First-principles data

Calculations on missing O atom with H added, near the boundary of amorphous HfO2 on amorphous SiO2 (in the amorphous HfO2, 0.3 Å away from interface 1) with HISS (remark: one site in one model; its depth differs with its charge; the same calculation in HSE06 missed its lab check) yield a transition level above valence band of amorphous HfO2 (+1/-1) of 4.57 eV.
Calculations on oxygen vacancy near the a-HfO2/a-Al2O3 interface (a-Al2O3 side, 0.5 Å from interface 2, local coordination 2 Al + 1 Hf) with HSE06 (remark: one site in one model; the glass itself may hold the carrier; this method missed its lab check) yield a transition level above valence band of amorphous HfO2 (0/-2) of 4.96 eV, a transition level below conduction band of amorphous HfO2 (0/-2) of 0.60 eV, a transition level above valence band of amorphous Al2O3 (0/-2) of 4.73 eV and a transition level below conduction band of amorphous Al2O3 (0/-2) of 0.70 eV.